Calculated properties

r2SCAN gives tetragonal Pt6FeCr (#123) (+1.6% isotropic strain within the (110) plane) a strain normal to the (110) plane of -1.929 %. HLE17 gives rhombohedral Zr5N4 (#166) (under 5 GPa) a density of states within about 0.2 eV of the Fermi level of 0.498 states/eV per atom. MACE-MPA-0 (machine-learned potential) predicts that tetragonal PbPd6La (#123) has an energy of formation of -0.54 eV per atom. MACE-MPA-0 (machine-learned potential) predicts that tetragonal indium monobismuthide (#129) (remark: without LO-TO splitting) has a top optical phonon of 111 cm⁻¹. HSE06 gives Fe5Co2Pt (R3m) a volume of 12.7 Å³ per atom. rev-vdW-DF2 predicts that triclinic SiH3F2NOS (#2) (under 0.5 GPa) has a calculated band gap of 5.56 eV. HSE06+D3(BJ) gives C10H8N2O2Te (P-1) a calculated smallest direct gap of 3.184 eV. MS-PBEl predicts that rhombohedral Ga2B2N3P (#160) has a density of states within about 0.2 eV of the Fermi level of 0.152 states/eV per atom. PBEsol gives monoclinic Pb3MgS4 (#12) ((001)-plane biaxial strain: +2%, cell clamped out of plane) a mean electron mass of 0.25 electron masses. HSE06 gives VGe (P213) a bulk modulus of 178 GPa. LDA gives 9R-barium ruthenium trioxide (+1.5% axial strain along [1-100] at fixed cross-section) a density of states within about 0.4 eV of the Fermi level of 0.610 states/eV per atom. r2SCAN+D4 gives Ga5H9 (I4mm) (at 2 GPa) an onset of strong absorption (10 per μm) of 2.875 eV, a reflectance at 589 nm of 19.95 %, a refractive index at 589 nm of 2.614, an extinction coefficient at 589 nm of 0.000, a refractive index at 193 nm of 1.497 and an extinction coefficient at 193 nm of 1.636.